Calculated properties

At the MACE-MPA-0 (machine-learned potential) level, IrCu3Al4 (space group P4/mmm) shows an arithmetic mean of the Voigt and Reuss shear moduli of 41.06 GPa, a VRH-averaged elastic modulus E of 112.7 GPa, a C11 of 158.0 GPa, a C12 of 139.0 GPa, a C13 of 133.6 GPa and a C33 of 197.8 GPa. At the PET-OMat-S (machine-learned potential) level, RbBaCl3 (space group R-3) shows an arithmetic mean of the Voigt and Reuss shear moduli of 4.57 GPa, a VRH-averaged elastic modulus E of 12.33 GPa, a C11 of 23.76 GPa, a C12 of 14.66 GPa, a C13 of 10.00 GPa and a C33 of 13.64 GPa. According to EAM (force field), hcp copper (space group P63/mmc, no. 194) has an arithmetic mean of the Voigt and Reuss shear moduli of 44.83 GPa, a VRH-averaged elastic modulus E of 120.9 GPa, an energy relative to fcc of 3.07 meV/atom, a Poisson's ratio from the Hill-averaged bulk and shear moduli of 0.349, a longitudinal wave velocity of the polycrystalline aggregate of 4.640 km s⁻¹ and a transverse sound velocity v_t of the polycrystalline aggregate of 2.237 km s⁻¹. Experiment gives Cu (Fm-3m) a shear modulus of 45 GPa (approximate), a Young's modulus of 117 GPa (hard temper), a longitudinal speed of sound of 4.6 km/s (commercially pure copper M2) and a transverse speed of sound of 2.27 km/s (298 K). Experiment gives Cu (fcc, Fm-3m) a Poisson's ratio of 0.35 (293 K). At the rev-vdW-DF2 level, MnPtSe4 (space group C2/m) shows an arithmetic mean of the Voigt and Reuss shear moduli of 28.30 GPa, a VRH-averaged elastic modulus E of 71.20 GPa, a maximum site-projected spin moment of 2.804 Bohr magnetons and a Poisson's ratio from the Hill-averaged bulk and shear moduli of 0.258. According to PET-OMat-S (machine-learned potential), La2PdPtIn2N2 (space group P21/m, no. 11) has an arithmetic mean of the Voigt and Reuss shear moduli of 21.03 GPa, a VRH-averaged elastic modulus E of 57.74 GPa, a Poisson's ratio from the Hill-averaged bulk and shear moduli of 0.373, a longitudinal wave velocity of the polycrystalline aggregate of 3.461 km s⁻¹, a transverse sound velocity v_t of the polycrystalline aggregate of 1.558 km s⁻¹ and an elastic Debye temperature θ_D of 192.6 K. According to MACE-MPA-0 (machine-learned potential), AgCo2AlTe4 (space group I-42m) (remark: not the ground state; doubtful: the cell is unstable against strain in DFT) has an arithmetic mean of the Voigt and Reuss shear moduli of 18.13 GPa, a VRH-averaged elastic modulus E of 47.88 GPa, a C11 of 61.32 GPa, a C12 of 34.96 GPa, a C13 of 36.94 GPa and a C33 of 60.17 GPa. According to DFT-PBEsol, Hg4SSe3 (space group P3m1) (on the lattice of Cd4SSe3) has an arithmetic mean of the Voigt and Reuss shear moduli of 12.65 GPa, a VRH-averaged elastic modulus E of 35.48 GPa, a C11 of 78.23 GPa, a C12 of 55.51 GPa, a C13 of 46.64 GPa and a C33 of 91.00 GPa. At the PET-MAD-S 1.6 (machine-learned potential) level, Ba4AsTe3 (space group Pm-3m) shows an arithmetic mean of the Voigt and Reuss shear moduli of 19.22 GPa, a VRH-averaged elastic modulus E of 48.26 GPa, a C11 of 76.87 GPa, a C12 of 10.92 GPa, a C44 of 13.18 GPa and a Poisson's ratio from the Hill-averaged bulk and shear moduli of 0.256. At the DFT-r2SCAN level, Cs2GeBr4 (space group I4/mmm) shows an arithmetic mean of the Voigt and Reuss shear moduli of 7.74 GPa, a VRH-averaged elastic modulus E of 20.22 GPa, a C11 of 39.49 GPa, a C12 of 6.41 GPa and a C13 of 7.93 GPa. At the DFT-HSE06 level, RhCo2Ir2Al5 (space group P4/mmm, no. 123) (remark: doubtful) shows an arithmetic mean of the Voigt and Reuss shear moduli of 126.2 GPa, a VRH-averaged elastic modulus E of 310.2 GPa, a C11 of 363.4 GPa, a C12 of 103.2 GPa, a C13 of 121.2 GPa and a C33 of 302.3 GPa. At the PET-OMat-S (machine-learned potential) level, Hf6TlGaN (space group F-43m, no. 216) shows an arithmetic mean of the Voigt and Reuss shear moduli of 36.22 GPa, a VRH-averaged elastic modulus E of 99.27 GPa, a C11 of 152.2 GPa, a C12 of 115.7 GPa, a C44 of 57.13 GPa and a Poisson's ratio from the Hill-averaged bulk and shear moduli of 0.371. At the PET-OMAD-S (machine-learned potential) level, SrCaPd2In4Si2 (space group C2, no. 5) shows an arithmetic mean of the Voigt and Reuss shear moduli of 30.19 GPa, a VRH-averaged elastic modulus E of 78.88 GPa, a Poisson's ratio from the Hill-averaged bulk and shear moduli of 0.306, a longitudinal wave velocity of the polycrystalline aggregate of 4.061 km s⁻¹, a transverse sound velocity v_t of the polycrystalline aggregate of 2.146 km s⁻¹ and an elastic Debye temperature θ_D of 256.1 K. According to PET-MAD-S 1.6 (machine-learned potential), Rb2SrZn2S4 (space group C2/m, no. 12) (in the Cs2SrZn2S4 lattice) has an arithmetic mean of the Voigt and Reuss shear moduli of 11.52 GPa, a VRH-averaged elastic modulus E of 28.52 GPa, a Poisson's ratio from the Hill-averaged bulk and shear moduli of 0.238, a longitudinal wave velocity of the polycrystalline aggregate of 3.146 km s⁻¹, a transverse sound velocity v_t of the polycrystalline aggregate of 1.845 km s⁻¹ and an elastic Debye temperature θ_D of 200.1 K. At the PET-OMat-S (machine-learned potential) level, La6P2SbAs3 (space group Cm, no. 8) shows an arithmetic mean of the Voigt and Reuss shear moduli of 35.18 GPa, a VRH-averaged elastic modulus E of 88.90 GPa, a Poisson's ratio from the Hill-averaged bulk and shear moduli of 0.263, a longitudinal wave velocity of the polycrystalline aggregate of 4.362 km s⁻¹, a transverse sound velocity v_t of the polycrystalline aggregate of 2.473 km s⁻¹ and an elastic Debye temperature θ_D of 263.8 K. According to DFT-PBEsol, ScInS2 (space group R-3m, no. 166) has an arithmetic mean of the Voigt and Reuss shear moduli of 31.44 GPa, a VRH-averaged elastic modulus E of 79.10 GPa, a C11 of 99.70 GPa, a C12 of 26.48 GPa and a C13 of 31.98 GPa. According to SevenNet-0 (machine-learned potential), Sc3Au2Ga4 (space group C2/m, no. 12) has an arithmetic mean of the Voigt and Reuss shear moduli of 21.37 GPa, a VRH-averaged elastic modulus E of 59.32 GPa, a Poisson's ratio from the Hill-averaged bulk and shear moduli of 0.388, a longitudinal wave velocity of the polycrystalline aggregate of 3.795 km s⁻¹, a transverse sound velocity v_t of the polycrystalline aggregate of 1.624 km s⁻¹ and an elastic Debye temperature θ_D of 207.0 K.